Q: What does HSE12 give for the (001) face of BaTeSe<sub>2</sub> [C2/c] (14.4 Å thick film) (remark: doubtful: it includes the strain energy of another functional's geometry)?
A: The surface energy is 0.1 J/m².

Q: What does hybrid DFT (HSE06) give for the (100) face of V<sub>3</sub>Mo<sub>3</sub>Al [P-1] (10.2 Å thick film) (remark: doubtful: it includes the strain energy of another functional's geometry)?
A: The surface energy is 2.8 J/m².

Q: What does hybrid DFT (HSE06) give for the (001) surface of LaNi4In6 [I-42m] (4.7 Å film) (remark: doubtful: it includes the strain energy of another functional's geometry)?
A: The surface energy is 1.2 J/m².

Q: What does PET-OMAD-S (machine-learned potential) give for the (100) face of ditantalum silicide [I4/mcm] (9.2 Å thick film)?
A: The surface energy is 3.2 J/m².